* InGaZnO4 in a low-density amorphous state at 5.24 g/cm³, O atom (bonded to 1 In, 1 Ga and 1 Zn; 3.67 Å from the defect) at interstitial H (charge +1; as a hydroxyl; nearest metals In at 2.6 Å, In at 2.6 Å, In at 2.9 Å, Ga at 3.1 Å and In at 3.1 Å): HSE06 on r²SCAN geometries (remark: such values missed their lab check; a learned potential made the glass) ¹⁷O quadrupolar coupling constant C_Q 4.51 MHz